DFT results

1. TiN/o-Hf₀.₅Zr₀.₅O₂/TiN stack in short circuit ((001)-oriented Pca2_1 film, Ti-terminated (111) electrodes), 8 cation planes thick, ordered alloy, rock-salt TiN strained to fit the film, abrupt single-domain model, polarization counted from cubic fluorite, with La in place of all the outermost cations and 1/2 O removed for each outermost cation at its top interface, polarized toward the top interface: PBEsol on r²SCAN+rVV10 geometries (remark: not checked against measurements; sensitive to spin; the reference film became distorted at an interface) shift of the top interface's electron barrier from the stoichiometric interface's 0.54 eV
2. the gas-phase reaction Mo(cyclo[CH2CHCHCHCHCHCH])(CO)2 + Si(OH)(OSiH3)3 → MoH(OSi(OSiH3)3)(cyclo[CH2CHCHCHCHCHCH])(CO)2, second reactant: a molecular model of a lone silanol; surface modeled: silica: ωB97X-D3(BJ) (remark: the path may end in a higher isomer of the product) H-O distance (broken bond, in the product) 3.57 Å, H-O Mayer bond order (broken bond, in the product) 0.00
3. single Sb atom adsorbed at a close-packed step of Nb(110): GGA-PBEsol distance to the nearest Nb atom (at the step's foot) 2.80 Å, Bader charge (at the step's foot) -0.73 e, magnitude of its Hirshfeld spin moment (at the step's foot) 0.00 μB
4. amorphous In-Ga-Zn oxide (In:Ga:Zn = 3:1:1), Zn atom (bonded to 4 O at 1.89 to 2.09 Å), defect-free, quenched sample 6: HSE06 on r²SCAN geometries (remark: such values missed their lab check; a learned potential made the glass) quadrupole coupling C_Q of ⁶⁷Zn -26.6 MHz
5. a P vacancy near the interface of pseudomorphic In0.5Ga0.5P on GaAs(001), 3.5 Å into the In0.5Ga0.5P from interface 1, at a site bonded to 2 Ga + 2 In: HSE06 hybrid DFT (remark: one site in one model) net spin moment (charge state -2) 1 μB, shortest distance across the vacancy, Ga-In (charge state -2) 2.76 Å, largest Hirshfeld spin of one atom, on In (charge state -2) 0.21 μB
6. Al8SbAs7 (F-43m), Te on As's site, an ordered alloy, on the 24g site with 4 Al neighbours at a mean 2.47 Å: HSE06 hybrid DFT distance from the Te atom to its nearest neighbour, Al (charge +1) 2.68 Å, displacement of the Te atom from the lattice site (charge +1) 0.01 Å
7. monoclinic HfO₂, W–vacancy complex (WHf–VHf), total spin moment of 1 μB in the -1 charge state and 0 μB in the -2 charge state: r2SCAN meta-GGA (remark: one charge is never the lowest (negative U); from an extrapolated curve; such values missed their lab check) relaxation energy (charge -1, from the geometry of charge -2) 1.14 eV, Huang Rhys factor (charge -1, from the geometry of charge -2) 35
8. a-In–Ga–Zn–O with cation ratio In:Ga:Zn = 5:1:6, In atom (bonded to 5 O; 3.82 Å from the defect) at an O vacancy with one H 3.7 Å away (charge -1; as H on metal; the missing O was bonded to 2 In and 2 Zn; the metals nearest to the vacant site are Zn at 1.8 Å, In at 2.0 Å, Zn at 2.3 Å, In at 2.7 Å and In at 3.4 Å): LAK on r²SCAN geometries (remark: such values missed their lab check, which had only other elements; a learned potential made the glass; it may ionize in a larger cell; metals trap two of the electrons, and in HSE06 such forms are almost never as stable as charge +1) quadrupole coupling C_Q of ¹¹⁵In 206 MHz
9. a-HfO₂ on a-SiO₂, Hf atom (bonded to 6 O at 2.01 to 2.81 Å; 2.0 Å from the defect's centre; 4.8 Å into the amorphous HfO2 from the other interface) at an O vacancy (charge 0; 5.5 Å into the amorphous HfO2 from the interface) in a stack: HSE06 ΔSCF (remark: atoms' shifts narrowly missed their lab check; one small model of the interface; the frozen core made Hf's shifts 21% too large in test molecules) core-level Hf 4f binding-energy shift (relative to the mean line inside the amorphous HfO2 without the defect) -1.23 eV
10. C interstitial at the asymmetric Σ27 (1 4̄ 1)/(1̄1 4̄ 5) grain boundary in fcc Ir (35.4° misorientation), position 2 in the MLIP stability order of 148 sites (most stable = 1), coverage of 1.06 solute atoms per nm²: GGA-PBEsol (remark: not checked against measurements) segregation energy from its most stable site in bulk Ir (negative if bound) -2.36 eV
11. gas-phase Ru(p-cymene)(TMM) + CH₃ ⟶ Ru(cyclo[C(CH(CH₃)₂)CHCHC(CH₂)CHCH])(TMM) + CH₄, cymene: p-cymene, tmm: trimethylenemethane: transition-state theory with Eckart tunneling on r²SCAN-D4//ωB97X-D3(BJ) (remark: not checked against measurements) log10 of the rate constant in cm³ molecule⁻¹ s⁻¹ (100 °C, high-pressure limit) -17.5, log10 of the rate constant in cm³ molecule⁻¹ s⁻¹ (200 °C, high-pressure limit) -16.9, log10 of the rate constant in cm³ molecule⁻¹ s⁻¹ (300 °C, high-pressure limit) -16.3, log10 of the rate constant in cm³ molecule⁻¹ s⁻¹ (400 °C, high-pressure limit) -15.9
12. H interstitial at the SiO₂/Si₀.₇₅Ge₀.₂₅(001) interface (Si₀.₇₅Ge₀.₂₅ strained to Si), 0.9 Å inside a-SiO₂ from interface 2, coordinated by 1 O (q = +1) or 1 Si (q = -1): HSE06 hybrid DFT (remark: one site in one model; shallow levels aren't counted; its rebonding leaves an atom further out short of a bond; a lower state of another sort isn't counted) stable charge with the Fermi level at the VBM of Si0.75Ge0.25 1 e, stable charge with the Fermi level at the CBM of Si0.75Ge0.25 -1 e